DFT results

We ran r2SCAN on the (001) face of Mo3 Nb1 V1 in Cmcm, orthorhombic (t_film = 6.6 Å) and found that its mean NN distance is 2.635 Å, its slab thickness between the outermost nuclei is 4.552 Å and its shortest interatomic distance is 2.560 Å. We ran r2SCAN on the (110) face of Ag1 Al1 Ca1 Y1 in F-43m, cubic (t_film = 10.2 Å) and found that its mean NN distance is 3.001 Å, its slab thickness between the outermost nuclei is 8.417 Å and its shortest interatomic distance is 2.927 Å. When the (010) face of S2 Sc2 Te1 in Immm, orthorhombic (t_film = 12.6 Å) is calculated with HSE06, the mean NN distance is 2.584 Å, the slab thickness between the outermost nuclei is 11.33 Å and the shortest interatomic distance is 2.445 Å. When a (001) film of YAl (about 11 Å thick, with Ga for the outermost Al) is calculated with PBEsol, the mean NN distance is 2.868 Å, the distance between the outermost atomic planes is 8.895 Å and the nearest-neighbor distance between a substituted site and the rest of the film is 2.680 Å. We ran r2SCAN on the (101) surface of Sc3Pd2 in P4/mmm (12.8 Å film) and found that its mean NN distance is 2.807 Å, its slab thickness between the outermost nuclei is 11.94 Å and its shortest interatomic distance is 2.625 Å. When the (010) face of Bi2 Cl1 In1 S4 in C2/m, monoclinic (t_film = 3.9 Å) is calculated with r2SCAN, the mean NN distance is 2.534 Å, the slab thickness between the outermost nuclei is 2.922 Å and the shortest interatomic distance is 2.472 Å. We ran r2SCAN+rVV10 on a sheet of FeWO4Cl in P4/nmm (1 layer) (remark: not the ground state) and found that its mean NN distance is 1.853 Å, its distance between the outermost atomic planes is 7.471 Å and its a is 6.673 Å. We ran r2SCAN on the (100) face of Cr1 Ru2 in C2/m, monoclinic (t_film = 4.6 Å) and found that its mean NN distance is 2.429 Å, its slab thickness between the outermost nuclei is 3.294 Å and its shortest interatomic distance is 2.386 Å. We ran r2SCAN on the (100) surface of TaCo2B4 in Immm (7.6 Å film) and found that its mean NN distance is 1.927 Å, its slab thickness between the outermost nuclei is 6.105 Å and its shortest interatomic distance is 1.728 Å. When the (11-20) surface of Hf4SbAs2P in P-6m2 (7.5 Å film) is calculated with r2SCAN, the mean NN distance is 2.609 Å, the slab thickness between the outermost nuclei is 6.542 Å and the shortest interatomic distance is 2.507 Å. We ran r2SCAN on the (110) surface of Ti2ZnGe3 in Amm2 (7.7 Å film) and found that its mean NN distance is 2.564 Å, its slab thickness between the outermost nuclei is 7.334 Å and its shortest interatomic distance is 2.484 Å. When the (001) surface of Pt7Ag4 in C2/m (13.4 Å film) is calculated with r2SCAN, the mean NN distance is 2.704 Å, the slab thickness between the outermost nuclei is 12.75 Å and the shortest interatomic distance is 2.652 Å.